First-principles data

| Crystal | Symmetry | Functional | Result |
|---|---|---|---|
| Mn9Ir4Pd7 | P4mm | r2SCAN meta-GGA | formation energy -0.47 eV atom⁻¹ |
| Ti2RuAl | Fm-3m | DFT (PBEsol) | net spin moment 0.00 Bohr magnetons per atom |